Calculated properties

At the B3LYP-D4/C-PCM with no outer waters level, the uncharged aqueous species [BaF(OH)(H2O)4] (roughly pentagonal pyramidal, singlet) shows a highest harmonic wavenumber of 3844 cm-1.
At the B3LYP-D4/C-PCM with no outer waters level, aqueous [VF(OH)2(H2O)3] (octahedral, triplet) shows a highest harmonic wavenumber of 3837 cm-1.